DFT results

| crystal | space group | system | theory | result |
|---|---|---|---|---|
| hexagonal Cu₃Au | P6₃/mmc, #194 | - | r²SCAN | cell length a 5.281 angstrom; lattice parameter c 4.315 angstrom |
| orthorhombic distrontium cuprate | Immm, #71 | rhodium at the strontium position, sublattice concentration 1/10 | r²SCAN | cell length a 3.473 angstrom; lattice constant b 3.930 angstrom; lattice parameter c 12.68 angstrom; relative change in volume per atom -0.298 % |
| Bi12SnO20 | I23 | - | r²SCAN | cell length a 10.26 angstrom |
| tetragonal AlAg₂ | P4/nmm, #129 | - | r²SCAN | cell length a 2.883 angstrom; lattice parameter c 12.14 angstrom |
| LiNbO3-type magnesium titanate | - | zinc at the magnesium position, sublattice concentration 1/8 | HSE06 | cell length a 5.063 angstrom; lattice parameter c 13.70 angstrom; mean dopant–neighbour distance over the 6 closest atoms 2.128 angstrom; relative change in volume per atom 0.146 % |
| hexagonal GaCu₂Y₃Mg₃ | P6̄2m, #189 | cadmium at the magnesium position, sublattice concentration 1/9 | r²SCAN | cell length a 7.436 angstrom; lattice parameter c 4.089 angstrom; mean dopant–neighbour distance over the 12 closest atoms 3.126 angstrom; relative change in volume per atom -0.398 % |
| SnGe3Se8 | C2 | Si substituting for Ge (site 2 of 2), 8.33% Si | HSE06 | cell length a 8.588 angstrom; lattice constant b 9.666 angstrom; lattice parameter c 8.600 angstrom; mean dopant–neighbour distance over the 4 closest atoms 2.280 angstrom; relative change in volume per atom -0.455 % |
| trigonal PtSnSe₄ | P3̄m1, #164 | iodine at the selenium position (site 4 of 4), sublattice concentration 1/24 | rVV10 | cell length a 3.891 angstrom; lattice parameter c 22.68 angstrom; mean dopant–neighbour distance over the 3 closest atoms 3.137 angstrom; relative change in volume per atom 2.383 % |
| trigonal Cd₃Mg₃S₂Se₄ | P3m1, #156 | mercury at the cadmium position (next to 3 S and 1 Se), sublattice concentration 1/12 | r²SCAN | cell length a 4.221 angstrom; lattice parameter c 20.53 angstrom; mean dopant–neighbour distance over the 4 closest atoms 2.609 angstrom; relative change in volume per atom 0.118 % |
| tetragonal FeNb₂ | I4/mmm, #139 | - | GGA-PBEsol | cell length a 3.109 angstrom; lattice parameter c 9.461 angstrom |
| Sc2Ni3Sn2 | R3m | - | r²SCAN | cell length a 4.362 angstrom; lattice parameter c 21.29 angstrom |
| triclinic InAsS₃Se | P1, #1 | - | HSE06 | cell length a 5.893 angstrom; lattice constant b 6.010 angstrom; lattice parameter c 6.289 angstrom; crystal density 3.616 g/cm^3; mean nearest-neighbour distance 2.247 angstrom; average distance between As and its 4 nearest neighbours 2.206 angstrom |
| hexagonal VMo₃Te₈ | P6̄m2, #187 | - | r2SCAN+rVV10 | cell length a 3.556 angstrom; lattice parameter c 28.25 angstrom |
| 1T-niobium disulfide | P3̄m1, #164 | zinc at the niobium position, sublattice concentration 1/9 | r2SCAN+D3(BJ) | cell length a 3.406 angstrom; lattice parameter c 5.827 angstrom; mean dopant–neighbour distance over the 6 closest atoms 2.494 angstrom; relative change in volume per atom 1.216 % |
| tetragonal ordered Mg₀.₂Cd₀.₈S | I4̄, #82 | tellurium at the sulfur position (next to 3 Cd and 1 Mg), 20% Te doping | r²SCAN | cell length a 9.430 angstrom; lattice parameter c 5.981 angstrom; mean dopant–neighbour distance over the 4 closest atoms 2.791 angstrom; relative change in volume per atom 7.123 % |
| VHfS₂Se₂ | - | 2D sheet | GGA-PBEsol | cell length a 3.450 angstrom; lattice constant b 5.998 angstrom; thickness between the outermost atoms 3.091 angstrom |